Computed values

## Y2C3 (space group I-43d, No. 220), hole-type charge carriers
HSE06 with spin–orbit coupling results
S at carrier concentration 1e+18 cm⁻³ and T = 600 K: -7 μV/K
S at carrier concentration 1e+19 cm⁻³ and T = 600 K: -6 μV/K
S at carrier concentration 1e+20 cm⁻³ and T = 600 K: -1 μV/K
S at carrier concentration 1e+21 cm⁻³ and T = 600 K: 41 μV/K

## RhGeS (space group P21, No. 4)
r2SCAN results
elastic constant C11: 268 GPa
elastic constant C12: 75.4 GPa
elastic constant C13: 79.7 GPa
elastic constant C22: 304 GPa
elastic constant C23: 69.3 GPa
elastic constant C33: 273 GPa

## Sn3SeS3 (space group P21/m)
r2SCAN+rVV10 results
remark: without LO-TO splitting
ω_max(Γ): 312 cm-1

## vulcanite CuTe (space group Pmmn)
r2SCAN+rVV10 results
remark: has imaginary modes; without LO-TO splitting
ω_max(Γ): 209 cm-1

## Zn2AgBO4 (space group I-42m, No. 121)
r2SCAN results
static k value: 10

## TiZrBa2S6 (space group R-3m, No. 166), mobile electrons
HSE06 with spin–orbit coupling results
S at carrier concentration 1e+18 cm⁻³ and T = 300 K: -336 μV/K
S at carrier concentration 1e+19 cm⁻³ and T = 300 K: -156 μV/K
S at carrier concentration 1e+20 cm⁻³ and T = 300 K: -50 μV/K

## V4MgO10 (space group Amm2, No. 38)
r2SCAN+U and HSE06 results
elastic constant C44: 4.1 GPa
elastic constant C55: 16.2 GPa
elastic constant C66: 58.4 GPa

## Zn3Mn3O8 (space group C2/m)
HSE06 results
high-frequency dielectric constant ε_∞: 4.92
refractive index: 2.22
optical anisotropy Δn: 0.181
below-gap reflectance: 0.143
electronic polarizability: 20.0 Å³ per formula unit

## Ba6Te5Se (space group C2/m), electrons
HSE06 with spin–orbit coupling results
S at carrier concentration 1e+18 cm⁻³ and T = 300 K: -489 μV/K
S at carrier concentration 1e+19 cm⁻³ and T = 300 K: -293 μV/K
S at carrier concentration 1e+20 cm⁻³ and T = 300 K: -120 μV/K
S at carrier concentration 1e+21 cm⁻³ and T = 300 K: -25 μV/K

## ZnBaGeSe4 (space group Ama2, No. 40)
r2SCAN+rVV10 and r2SCAN results
remark: signs depend on the cell's orientation
d15 coefficient: -8.2 pC/N
d24 coefficient: 4.7 pC/N
d31 coefficient: -3.3 pC/N
d32 coefficient: 3.3 pC/N
d33 coefficient: 0.0 pC/N

## YBr3 (space group R-3, No. 148), 300 K
r2SCAN+rVV10 results
phonon frequency below which 50% of the heat is carried: 28 cm-1
phonon frequency below which 90% of the heat is carried: 88 cm-1

## V5B6 (space group Cmmm)
r2SCAN results
energy below which phonons contribute half of the electrical resistivity at 77 K: 35 meV